Simulation summary

We ran HSE06 on Ta2AgTe4 (C2/m) and found that its cell volume per atom is 25.5 Å³/atom.